| crystal | symmetry | functional | volume per atom [A^3/atom] |
|---|---|---|---|
| Sc$_{2}$YGaN$_{4}$ | Pmmm | PBEsol | 11.6 |
| CdSnO$_{2}$ | P4/mmm | PET-OMat-S (machine-learned potential) | 15.1 |